rutile SnO2 (space group P42/mnm), +2% uniaxial strain along [001] | GW (G₀W₀@PBE) | theoretical minimum vertical band gap: 2.243 eV [experiment: unstrained SnO2 (P42/mnm): band gap 3.5 eV (approximate)]
Zn2GeSe3 (space group P3m1), on the lattice of Zn2GeS3 | HSE06@PBE | theoretical minimum vertical band gap: 1.716 eV
PtBrCl (space group Cc) | DFT (LDA) | theoretical band gap: 0.36 eV
Fe3Ni5 (space group Pmm2) | DFT-PBE | cell volume per atom: 11.2 A^3/atom
WTe2, sheet | DFT-PBE | mean in-plane stiffness (2D Young's modulus): 86.09 N/m
Sc4Se3Te3 (space group Pm) | DFT-PBEsol | cell volume per atom: 23.0 A^3/atom
La3Ag3Si2Ge (space group P-6), under biaxial strain of +0.5% in the (0001) plane | DFT-r2SCAN | cell volume per atom: 23.2 A^3/atom
LaY2LuO6 (space group P3m1) | MACE-MPA-0 (machine-learned potential) (remark: without LO-TO splitting) | highest optical phonon frequency at Γ: 555 cm⁻¹
WC-type NbN | DFT-PBE | ΔH_f: -1.17 eV/atom [experiment: NbN (phase not stated): formation enthalpy -236.4 kJ/mol, or -1.225 eV/atom (298.15 K)]
TaMoN2 (space group P-6m2), in the TaNbN2 lattice | vdW-DF-cx | density of states N(E) averaged over approximately E_F ± 0.2 eV: 0.478 states/eV per atom | Fermi-surface average of v_F: 4.562 10⁵ m/s
Ge7Si (space group Pmm2), under biaxial strain of -1.5% in the (100) plane | Tersoff (force field) | ΔE vs. the undeformed cell: 5.914 meV/atom | half-trace of the in-plane stress tensor (compression negative): -2.889 GPa
NbPI (space group P-6m2), at a pressure of 2 GPa | rev-vdW-DF2 | unit-cell edge length a: 3.487 angstrom | unit cell dimension c: 12.53 angstrom | mass density: 6.314 g/cm3 | mean distance to the closest neighbouring atom: 2.672 angstrom | shortest I–X distance (X in the first shell): 2.828 angstrom | maximum distance from I to its first-shell neighbors: 2.828 angstrom